Simulation summary

[r2SCAN meta-GGA] monoclinic C2 Cr1 Mo2 N4 Nb3 (Cm, #8) (remark: doubtful: it includes the strain energy of another functional's geometry): formation energy referenced to the C2/m phases of Nb3Mo2CrN6 and Nb3Mo2CrC6 = -20.83 meV atom⁻¹